ScCoAl<sub>5</sub> in P4/mmm
functional: phonons alone in r2SCAN, at 300 K
mean free path of conduction electrons at 300 K with the r2SCAN meta-GGA: 16.2 nm

YTaC<sub>2</sub> in R-3m
functional: phonons alone in r2SCAN, at 300 K
mean free path of conduction electrons at 300 K with the r2SCAN meta-GGA: 8.6 nm

Pt<sub>2</sub>GaAl<sub>2</sub> in P-3m1
functional: phonons alone in r2SCAN, at 300 K
mean free path of conduction electrons at 300 K with the r2SCAN meta-GGA: 24.2 nm

Zr6OsSb2 in P-62m
functional: phonons alone in r2SCAN, at 300 K
mean free path of conduction electrons at 300 K with the r2SCAN meta-GGA: 1.4 nm

LiCuSb in F-43m
functional: phonons alone in r2SCAN, at 300 K
mean free path of conduction electrons at 300 K with the r2SCAN meta-GGA: 13.3 nm

B2 IrAl in Pm-3m
functional: phonons alone in r2SCAN, at 300 K
mean free path of conduction electrons at 300 K with the r2SCAN meta-GGA: 123.4 nm

YRh<sub>3</sub>H in Pm-3m
functional: phonons alone in r2SCAN, at 300 K
mean free path of conduction electrons at 300 K with the r2SCAN meta-GGA: 4.9 nm

CoAlSb in F-43m
functional: phonons alone in r2SCAN, at 300 K
mean free path of conduction electrons at 300 K with the r2SCAN meta-GGA: 11.7 nm

Th3Si4 in Immm
functional: phonons alone in r2SCAN, at 300 K
mean free path of conduction electrons at 300 K with the r2SCAN meta-GGA: 6.0 nm

Ta3Sb in Pm-3n
functional: phonons alone in r2SCAN, at 300 K
mean free path of conduction electrons at 300 K with the r2SCAN meta-GGA: 5.8 nm